Q: What does DFT (LDA) give for Sn<sub>2</sub>GeZnO<sub>4</sub> [Pm, monoclinic] (remark: doubtful: it includes the strain energy of another functional's geometry)?
A: The formation energy from the elements is -1.42 eV/atom.

Task: estimate the MS2 result for HfTiO4 [P-421m] (-0.8% biaxial strain in the (001) plane).
Answer: strain energy 1.940 meV/atom and mean in-plane stress σ<sub>∥</sub> (positive = tensile) -3.257 GPa